Computed values

Formula; Case; Method; Remark; Result
adsorbed Al(CH3)3 on iPr-dad-precovered (1.2 nm⁻²) Al/Ni-terminated NiAl(110); 1.64 nm² cell, iPr-dad: 1,4-diisopropyl-1,4-diazabutadiene; RPBE//rev-vdW-DF2; the same calculation in rev-vdW-DF2 missed its lab check on clean surfaces; energy of adsorption (negative = exothermic) 0.47 eV
Ru(Me-amd)2(CO)2 adsorbed on Ru(10-15) precovered with 23.6 B per nm²; 1.69 nm² cell, Me-amd: N,N'-dimethylacetamidinate; RPBE//rev-vdW-DF2; "the same calculation in rev-vdW-DF2 missed its lab check on clean surfaces; the search may have missed a lower arrangement of the layer"; energy of adsorption (negative = exothermic) -1.41 eV
SiCl4 adsorbed on the CH2CHCH2-precovered (3.4 nm⁻²), Co/Si-terminated CoSi(100) surface; lateral cell area: 1.17 nm²; RPBE//rev-vdW-DF2; the same calculation in rev-vdW-DF2 missed its lab check on clean surfaces; energy of adsorption (negative = exothermic) 0.35 eV
pyridine adsorbed on bare ZrN(100); coverage 0.73 per nm², intact; r2SCAN+rVV10; this method missed its lab check; adsorption energy, defined as E(adsorbate/surface) − E(surface) − E(free adsorbate) -2.32 eV